Simulation summary

Compound & Symmetry & System & Functional & Computed direct band gap [eV] \\
\hline
Cs4Ge(P2Se6)2 & Pca21 & on the r2SCAN+rVV10 structure & CAM-B3LYP & 4.70 \\